Calculated properties

crystal  case  functional  remark  core-level Si 2p3/2 binding energy (from the vacuum level of the adsorbate-free surface, calibrated to one measured line) [eV]  core-level Si 2p3/2 binding-energy shift (relative to the substrate's own line) [eV]
NH2- and NH-covered beta-phase Si3N4(0001) (6.0 and 6.0 per nm², respectively)  Si atom (bonded to 3 Cl and Si, and to N of the surface) of intact adsorbed Si2Cl6, coverage 0.67 per nm²  HSE06 ΔSCF on r2SCAN+rVV10 geometries  its lab check passed, but had no case like this  106.71  2.03
Si(100)-p(2×2) (clean, buckled dimers)  surface Si atom (bonded to 3 Si, and to C of the adsorbate; 0.3 Å below the adsorbate-free surface's top heavy atom; one of 2 alike) beside reacted Pt(MeCp)Me3 (split into C8H13Pt (on Si) and CH3 (on Si)), coverage 0.85 per nm²  PBEsol ΔSCF on r2SCAN+rVV10 geometries  its lab check passed, but had no case like this; other products may be lower  104.53  0.19